Calculated properties

When Ir<sub>Sn</sub> in LiNbO3-type ZnSnO<sub>3</sub> [R3c, No. 161] (1 in every 8 substituted) is calculated with r2SCAN+rVV10 (remark: doubtful: it includes the strain energy of another functional's geometry), the substitution energy is 3.98 eV. We ran MS1 on Br<sub>O</sub> (next to 1 V) in cubic ZrV<sub>2</sub>O<sub>7</sub> [Pa-3, No. 205] (1 in every 28 substituted) (remark: doubtful: it includes the strain energy of another functional's geometry) and found that its substitution energy is 2.62 eV. We ran r2SCAN+rVV10 on Cr<sub>Si</sub> in pyrite-type SiN<sub>2</sub> (1 in every 16 substituted) and found that its substitution energy is 2.53 eV. We ran DFT-r2SCAN on Au<sub>Ag</sub> in SrAgZn<sub>2</sub>In [C2, No. 5] (1 in every 5 substituted) and found that its substitution energy is -0.91 eV. We ran DFT-PBEsol on In substituting for Zn in BaPtZn [P63/mmc] (1 in 12) and found that its substitution energy is 0.17 eV. We ran MS-B86bl on Nb substituting for Hf in HfCr2Al5 [C2/m] (1 in 4) (remark: doubtful: it includes the strain energy of another functional's geometry) and found that its substitution energy is -2.34 eV. We ran r2SCAN+D3(BJ)+SOC on Sn<sub>Sb</sub> in Sc<sub>2</sub>AsSb [P6<sub>3</sub>/mmc, No. 194] (1 in every 8 substituted) (remark: doubtful: it includes the strain energy of another functional's geometry) and found that its substitution energy is 1.35 eV. When In<sub>Mn</sub> in MgMnHfSe<sub>4</sub> [Imma, No. 74] (1 in every 4 substituted) is calculated with DFT-PBEsol, the substitution energy is -0.19 eV. We ran DFT-PBEsol on Hg<sub>In</sub> in LiInPb<sub>2</sub>O<sub>6</sub> [R3, No. 146] (1 in every 4 substituted) and found that its substitution energy is 4.53 eV. When Gd substituting for Nb (site 2 of 2) in BiNbO4 [P-1] (1 in 4) is calculated with DFT-PBEsol, the substitution energy is 1.43 eV. When Zn substituting for In in Rh2PtIn [P4/mmm] (1 in 8) is calculated with AM05 (remark: doubtful: it includes the strain energy of another functional's geometry), the substitution energy is 0.10 eV. We ran DFT-HSE06 on Sb substituting for Bi (next to 6 Hf) in Hf3TiBi2P2 [P3m1] (1 in 8) and found that its substitution energy is -0.73 eV.